Computed values

transition-state theory on r2SCAN+rVV10 gives the reaction O-H* + HfCp2Cl2 → O-Hf(C5H5)Cl2* + CpH (HfCp2Cl2 = dichlorobis(cyclopentadienyl)hafnium) at a full inhibitor layer of bis(dimethylamino)dimethylsilane (bound by SiMe2(NMe2)2 + H* → SiC4H12N* + C2H7N; 2.1 per nm²) on amorphous SiO2 with 4.1 OH per nm² (1.45 nm² cell, gas at 10 Pa) (remark: not checked against measurements; one patch of a glass that a learned potential made; the slab has a lower form; with estimated vibrations) a log₁₀ of the net reaction rate per surface site (s⁻¹) at 150 °C, side reactions ignored of -20.5, a log₁₀ of the net reaction rate per surface site (s⁻¹) at 250 °C, side reactions ignored of -17.2 and a log₁₀ of the net reaction rate per surface site (s⁻¹) at 350 °C, side reactions ignored of -15.0.
transition-state theory on r2SCAN+rVV10 predicts that the reaction C6H4N3* + H2 → benzotriazole + H* at a full inhibitor layer of benzotriazole (bound by benzotriazole + OH* → C6H4N3* + H2O; 3.6 per nm²) on a-Al2O3 slab with 7.2 surface OH per nm² (1.11 nm² slab cell, gas phase at 10 Pa) (remark: this method missed its lab check on layers' densities and losses; one patch of a glass that a learned potential made; other bonds change too; the slab has a lower form) has a log10(k_−1/s⁻¹) for the reverse step at 250 °C of 4.7, an Ea for desorption of the gaseous product (Arrhenius, 250 °C) of 1.34 eV, a log10(ν_des / s⁻¹) of the gaseous product at 250 °C of 18.1, a log10[k_des(product) (s⁻¹)] at 250 °C of 5.2 and a lg of the reactive collision probability at the surface at 250 °C of -17.3.
harmonic transition-state theory on r2SCAN+rVV10//rev-vdW-DF2 gives the reaction SiH3I* → SiH2I* + H* on Si-terminated NiSi2(111) (remark: the same calculation in rev-vdW-DF2 missed its lab check on barriers) a log10(kf/s⁻¹) at 200 °C of 7.3, a log10(kf/s⁻¹) at 300 °C of 8.1, a log10(kf/s⁻¹) at 400 °C of 8.7, a log10 of the reverse rate constant in s⁻¹ at 300 °C, per site at unit coverages of -0.2 and a log10 of the reactive uptake coefficient per gas-surface collision at T = 300 °C of -4.4.
rev-vdW-DF2//r2SCAN+rVV10 gives the reaction Ru(chd)(CO)3 → Ru(chd)(CO)2* + CO* (Ru(chd)(CO)3 = tricarbonyl(1,3-cyclohexadiene)ruthenium) on clean Ru(0001) surface (1.01 nm² periodic slab model) (remark: not checked against measurements) a reaction energy before product desorption, relative to the separated reactants, with the surface annealed of -4.15 eV.
LAK on r2SCAN geometries predicts that a Zn atom (bonded to 4 O; 2.39 Å from the defect) at interstitial H (charge +1; as a hydroxyl; nearest metals Zn at 2.4 Å, Zn at 2.4 Å, In at 2.5 Å, Zn at 2.8 Å and In at 2.9 Å) in a-InGaZnO (In:Ga:Zn = 5:1:6) (remark: such values missed their lab check; a learned potential made the glass) has a ⁶⁷Zn quadrupolar coupling constant C_Q of 14.0 MHz.
optB88-vdW//rev-vdW-DF2 predicts that HF adsorbed on Mo(110) (remark: the same calculation in rev-vdW-DF2 missed its lab check on binding energies) has a harmonic Gibbs free energy of adsorption at 10 Pa and 200 °C of 0.61 eV, a harmonic Gibbs free energy of adsorption at 10 Pa and 300 °C of 0.81 eV and a harmonic Gibbs free energy of adsorption at 10 Pa and 400 °C of 1.00 eV.
r2SCAN+rVV10 gives Hf-alloyed CaTiO3 perovskite with 1 Hf on the Ti sublattice per 8 formula units (zero-stress equilibrium geometry, P1 symmetry) (remark: not checked against measurements) an average distance from Ca to its bonded neighbors of 2.458 Å, a shortest Ca bond length of 2.293 Å, an effective number of nearest neighbors around Ca of 7.4, a maximum calcium offset with respect to its site in the ideal structure of 0.29 Å, an average distance from Ti to its bonded neighbors of 1.954 Å and a shortest Ti bond length of 1.890 Å.
DFT-PBEsol predicts that perovskite PbTiO3 ((001) film at -2% biaxial strain, space group P4mm, pseudocubic axes a ≤ b) (remark: not checked against measurements) has a polar displacement parallel to a averaged over titanium sites of 0.000 Å, a site-averaged Ti polar displacement δb of 0.000 Å and an average Ti polar off-centering along c of 0.301 Å.
binary-encounter-Bethe (BEB) theory on Hartree-Fock orbitals with an ωB97M-V threshold predicts that gaseous MnI (name: manganese monoiodide) (remark: not checked against measurements; Hartree-Fock's electronic state may differ from DFT's) has a peak electron-impact total ionization cross section (TICS) of 9.66 Å² and an electron ionization (EI) cross-section peak energy of 50 eV.
B3LYP-D4/C-PCM with 12 explicit outer waters predicts that the aqueous species Au(SO3)2³⁻ (linear, singlet, ligand bound by 2 S; ligand, in any protonation state: sulfite) has a mean length of the bonds between Au and ligand S of 2.329 Å, a number of hydrogen bonds accepted from the solute by outer-shell water molecules of 0.00 and a number of hydrogen bonds accepted from outer-sphere water molecules of 11.
r2SCAN ΔSCF on r2SCAN+rVV10 geometries predicts that a Ge atom (bonded to 3 H, and to 3 Cu of the surface; one of 2 alike) of intact adsorbed Ge2H6 on bare Cu(111) (coverage 1.14 per nm²) (remark: not checked against measurements; partly dissociated, with a bond stretched by over 18%; a 3p hole stands in for the 3d one; at best metastable, as a reacted form is lower) has an EB(Ge 3d5/2) + Φ(adsorbate-free surface) − EB(Ge 3d5/2, Ge bonded to 3 H and Ge in Ge2H6 gas) of -2.09 eV, a germanium 3d5/2 binding energy shift excluding final-state relaxation (measured from Ge with 3 H and one Ge as bonded neighbours in Ge2H6 vapour, aligned to the vacuum level by adding the adsorbate-free work function) of 0.87 eV and a core-hole relaxation part of the work-function-corrected ΔEB(Ge 3d5/2) w.r.t. Ge attached to 3 H and Ge in gas-phase Ge2H6 (adsorbate-free surface's φ added) of -2.96 eV.
r2SCAN+rVV10//rev-vdW-DF2 predicts that the dissociation of adsorbed Ta(HBr)(NH) to adsorbed Ta(NH) and HBr on N-terminated ε-TaN(10-11) (remark: this method puts whole depositions too far uphill) has a reaction energy with each species adsorbed separately of -0.21 eV.